| Crystal | Space group | Case | Theory | Result |
|---|---|---|---|---|
| WMo11 | No. 71 | neutral vacant Mo site (VMo) (site 2 of 5), cell size N_atoms = 24 | GGA-PBEsol | density of states within about 0.4 eV of the Fermi energy 0.678 states/eV per atom |
| La2Rh4Ga3Al | No. 115 | - | HISS | density of states within about 0.4 eV of the Fermi energy 0.400 states/eV per atom |
| NbRh | No. 51 | Fe replacing Rh (FeRh) (site 1 of 2), 1 in every 12 substituted | GGA-PBEsol | density of states within about 0.4 eV of the Fermi energy 0.921 states/eV per atom |
| AlIn3B4Sb6As2 | No. 8 | - | r2SCAN+rVV10 | density of states within about 0.4 eV of the Fermi energy 0.121 states/eV per atom; ΔE_mix vs. P3m1 In2B2Sb3As and P3m1 Al2B2Sb3As 6.029 meV atom⁻¹ |